Formula	Space group	Case	Functional	Remark	Result
Ca2PN3	Cmce	(001) surface, 5.6 Å film	HSE06	-	calculated band gap 3.14 eV
ordered Al<sub>0.5</sub>In<sub>0.5</sub>Se	Cm, no. 8	-	LDA	doubtful: it includes the strain energy of another functional's geometry	mixing enthalpy with respect to R3m InSe and R3m AlSe -18.27 meV per atom
Nb2FePtSn2	I-42d	neutral Nb-on-Fe antisite, 24-atom cell, from the pure elements	r2SCAN+rVV10	doubtful: it includes the strain energy of another functional's geometry	E<sub>form</sub> 3.16 eV
G-phase MnAl<sub>12</sub>	-	Ti incorporated on the Al sublattice (Ti<sub>Al</sub>), 1/24 substitution	HSE06	-	density of electronic states g(E) within roughly 0.4 eV on either side of the Fermi level 0.298 states/eV per atom
ordered Sc<sub>0.75</sub>In<sub>0.25</sub>N	Cmmm, no. 65	Zr incorporated on the Sc sublattice (Zr<sub>Sc</sub>) (site 3 of 3), 1/12 substitution	r²SCAN	-	energy of substitution 0.41 eV
ordered Zr<sub>0.5</sub>Ti<sub>0.5</sub>NiGe<sub>2</sub>	P4mm, no. 99	Bi incorporated on the Ge sublattice (Bi<sub>Ge</sub>) (site 1 of 3), 1/16 substitution	r2SCAN+rVV10	-	energy of substitution 1.55 eV
C3 Cr1 Mo1 W1	P3m1, no. 156	neutral W antisite on the Mo site (W<sub>Mo</sub>), cell size N<sub>atoms</sub> = 24	HISS+SOC	doubtful: the average over energy may be far from the value at the Fermi level itself, and can even change the other way	density of electronic states g(E) within roughly 0.4 eV on either side of the Fermi level 0.133 states/eV per atom
MgZn3Se2Te2	Cmm2	-	PBEsol	-	a 8.364 angstrom; unit cell dimension b 8.458 angstrom; length of lattice vector c 5.919 angstrom; D<sub>calc</sub> 5.026 g/cc; avg. NN distance r<sub>NN</sub> 2.527 angstrom; mean bond length at the Te site for 4-fold coordination 2.641 angstrom
ordered Hf<sub>0.5</sub>Ti<sub>0.5</sub>MoN<sub>2</sub>	C2/m, no. 12	(010) facet, slab thickness = 4.3 Å	r2SCAN+rVV10	-	surface energy per unit area 2.88 J/m²
C1 Hf6 N5	Cmmm, no. 65	(010) facet, slab thickness = 13.6 Å	TASK	-	density of electronic states g(E) within roughly 0.2 eV on either side of the Fermi level 0.229 states/eV per atom
Ba2Cd	I4/mmm	Sn substituting for Cd, 1 in 9	r²SCAN	-	a 4.294 angstrom; length of lattice vector c 15.47 angstrom; average of the 8 shortest interatomic distances from the doping site 3.585 angstrom; atomic volume change ΔΩ/Ω<sub>0</sub> 0.414 %
Ta5Nb3N6	C2/m	-	rVV10	doubtful: it includes the strain energy of another functional's geometry	E<sub>f</sub> -0.92 eV/atom